Formula	Space group	observed	Method	Remark	Calculated band gap [eV]
Pt2Ga2O7	P2/m	-	DFT-HSE06	-	2.3
kyanite (Al2SiO5)	P-1	band gap = 9.4 eV (kyanite, 300 K, normal-incidence specular reflectance)	DFT-HSE06	-	7.7
hafnia (HfO2)	Pc	HfO2 (monoclinic, P21/c): band gap = 5.7 eV	PBE0	-	6.7
Au6SnGe3Si6P12	R3m	-	DFT-HSE06	-	0.5
OsPS	P21/c	-	DFT-HSE06	-	1.7
Ga2Al2C3	R-3m	-	G0W0 with spin-orbit coupling	-	1.3
BaGa4O7	C2/c	-	DFT-r2SCAN	-	3.1
In2SeS2	P-3m1	-	r2SCAN+rVV10	-	0.7
Ba11SnSiAs8	Iba2	-	DFT-HSE06	-	0.9
strontium carbide (SrC2)	Cmce	-	HSE06+D3	-	2.9
Rb2BeI4	P21/m	-	DFT-HSE06	-	4.9
SmInS3	Pnma	-	HSE06+D3	4f levels left out	2.2
RbNaMgCl4	P21/c	-	DD-r2SCANH with spin-orbit coupling	-	8.3
PbHfSiO5	P-1	-	DFT-HSE06	-	5.0
MgGa2SiAs4	Pmn21	-	DFT-HSE06	-	1.6
GaSeBr	Pnnm	-	HSE06+D3	-	3.2